Computed values

H interstitial at the Σ3 (111)[1-10] symmetric tilt grain boundary in CsCl-type NiAl (lowest-energy site, one solute atom per 0.57 nm²) was studied in r2SCAN, where its distance between the hydrogen solute and its closest nickel neighbor equals 1.59 angstrom, its distance between the hydrogen solute and its closest aluminum neighbor equals 2.12 angstrom, its Bader charge of solute H equals -0.55 e and its site volume of the H solute from Voronoi tessellation equals 8.1 Å³.